DFT results

At the LDA level, TaV3Mo4 (Pmmm) shows an average DOS within approximately ±0.2 eV of the Fermi level of 0.670 states/eV per atom.